First-principles data

- nickel monosilicide in Pnma, #62, freestanding [001]-oriented nanowire, 1.26 nm in diameter,, 58 atoms per repeat, as Ni29Si29: PBEsol on rescaled r²SCAN geometries (remark: partly reconstructed from the ideal cut) DOS at EF 0.392 states/(eV atom)
- GaN in the flat-layer P6_3/mmc-type hexagonal structure (planarity imposed), 16.7% of cation sites occupied by B, clamped to the wurtzite phase's (0001) plane at +1% biaxial strain, one quasi-random Ga40B8N48 cell: r²SCAN+rVV10 (remark: not checked against measurements) lattice parameter a 3.101 angstrom, lattice parameter c 5.228 angstrom
- SiN on the Al-terminated (110) surface of Al3Ta: rev-vdW-DF2 sum of net atomic Bader charges over the adsorbate -2.31 e, adsorbate-induced work function change, one adsorbate per 1.4 nm² 0.25 eV, upper end of the adsorbate's harmonic vibrational spectrum 698 cm^-1
- AlMe2(OiPr) adsorbed on bare NiAl(110), coverage 1.08 per nm², intact: r²SCAN+rVV10 adsorbate charge state from Bader charge analysis (net charge, electron gain negative) -0.20 e, change in surface work function due to the adsorbate -0.44 eV
- the fcc Ir(111) / 12.1 S atoms per nm² / fcc Ir(111) junction, listed from the bottom up, close-packed rows parallel, the two leads aligned: DFT-r2SCAN (remark: this method missed its lab check; an idealized interface; a small or negative work is unsure) W_sep (weakest cleavage plane) -0.09 J/m2
- elementary step SiH4(ads) + Br(ads) → SiH3(ads) + HBr(ads) on the Si-terminated (10-12) surface of TaSi2: optB88-vdW//rev-vdW-DF2 (remark: not checked against measurements) surface reaction energy ΔE, each adsorbate in its own cell 1.00 eV
- ruthenium aluminide in Pm-3m, #221, freestanding 0.78 nm thick membrane with (111) surface orientation, made, 9 atomic layers, both faces Al-terminated, with 6.5 Cl atoms/nm² adsorbed in an ordered layer on the top face: RPBE on rescaled r²SCAN geometries (remark: this method missed its lab check on elements' work functions) mean work function φ (upper and lower surfaces) 4.73 eV
- amorphous In-Ga-Zn oxide (In:Ga:Zn = 1:1:2), Zn atom (bonded to 4 O; 3.74 Å from the defect) at interstitial H (charge +1; as a hydroxyl; nearest metals In at 2.5 Å, In at 2.6 Å, Zn at 2.7 Å, In at 2.8 Å and Zn at 2.8 Å): DFT-r2SCAN (remark: such values missed their lab check; a learned potential made the glass; the sign means little, as η is near 1) ⁶⁷Zn quadrupolar coupling constant C_Q 18.5 MHz, electric field gradient asymmetry parameter 0.91
- reaction Si(CH3)2(OC(CF3)(CHC(CF3)(O)))* → hfac* + Si(CH3)2* on Ru(0001), hfac: hexafluoroacetylacetonate: r²SCAN+rVV10//rev-vdW-DF2 (remark: not checked against measurements) surface reaction energy ΔE, each adsorbate in its own cell 0.03 eV
- the gas-phase dissociative ionization e⁻ + MgH(OH) → Mg(OH) + H⁺ + 2 e⁻: ωB97M-V//ωB97X-D3(BJ) (remark: not checked against measurements) thermochemical threshold at 0 K 16.53 eV
- amorphous InGaZnO4, O atom (bonded to 1 In and 3 Zn; 3.33 Å from the defect) at an O vacancy (charge 0; the missing O was bonded to 1 In and 3 Zn; nearest metals Zn at 1.6 Å, In at 1.7 Å, Zn at 1.8 Å, Zn at 2.8 Å and Zn at 3.3 Å): LAK on r²SCAN geometries (remark: such values missed their lab check; a learned potential made the glass; includes a lasting rearrangement of the glass; the sign means little, as η is near 1) ¹⁷O quadrupolar coupling constant C_Q -2.18 MHz
- reactant adduct in the vapor-phase ligand-exchange step Rh(CH2CHCH2)(CO)2 + Al(CH3)3 → Rh(CH3)(CO)2 + Al(CH2CHCH2)(CH3)2, singlet: PW6B95-D3(BJ)//ωB97X-D3(BJ) (remark: not checked against measurements) relative enthalpy at 298 K (vs. separated reactants) -58.7 kJ mol⁻¹
- molybdenum in Im-3m, #229, freestanding 1.42 nm thick membrane with (100) surface orientation, made, 9 atomic layers: PBEsol + non-self-consistent spin-orbit coupling on rescaled r²SCAN geometries DOS at EF 0.895 states/(eV atom)
- gaseous BFI2, name: fluorodiiodoborane: r²SCAN-D4//ωB97X-D3(BJ) (remark: this method's mean absolute error is over its lab check's limit) vertical IP 9.34 eV
- an adlayer of CH3 on Si/Ti-terminated Ti5Si3(0001), 1.44 nm² cell: r²SCAN+rVV10//rev-vdW-DF2 (remark: not checked against measurements; run without spin, with rev-vdW-DF2's change with spin added) coverage-averaged adsorption energy at 2.8/nm², per adsorbate, negative when stable -2.74 eV, coverage-averaged adsorption energy at 4.2/nm², per adsorbate, negative when stable -2.35 eV, coverage-averaged adsorption energy at 9.7/nm², per adsorbate, negative when stable -1.71 eV
- BN in F-43m, 300 K, relaxation-time approximation: HSE06 (partly with r²SCAN force constants) + Boltzmann transport (3- and 4-phonon and isotope scattering) MFP at the 10% point of the phonon thermal conductivity accumulation function 78 nm, MFP at the 50% point of the phonon thermal conductivity accumulation function 330 nm, MFP at the 90% point of the phonon thermal conductivity accumulation function 5600 nm